Computed values

monoclinic Cs2Pm2PaSe6 in C2/m, monoclinic was studied in HSE (remark: 4f levels left out), where its calculated band-gap energy equals 2.02 eV.